First-principles data

Crystal & Space group & Case & Method & Remark & Binding energy to the step (from its best terrace site to its best step site, positive if it gathers at steps) [eV] & Change in the step energy per length (on moving the In from the terrace to the step) [meV/Å] & Log10 of the ratio of its best step site's occupancy to its best terrace site's (dilute Boltzmann estimate at 25 °C) & Log10 of the ratio of its best step site's occupancy to its best terrace site's (dilute Boltzmann estimate at 200 °C) & Log10 of the ratio of its best step site's occupancy to its best terrace site's (dilute Boltzmann estimate at 400 °C) \\
\hline
Cu & Fm$\bar{3}$m & indium as a solute on the (100) face, on unreconstructed stepped (9 $\bar{1}$ 1) with 11.4 Å terraces and step edges parallel to [011], one In every 7.6 Å along the step direction & RPBE on rescaled PBEsol geometries & not checked against measurements; the binding is too near zero to tell its sign & 0.05 & -7 & 0.9 & 0.6 & 0.4 \\